Simulation summary

formula; symmetry; system; method; electrical resistivity at 300 K [μΩ cm]
MoSi2-type Ti2Pd; I4/mmm; ε_biax = +1.5% in the (001) plane; DFT (r2SCAN); 15.9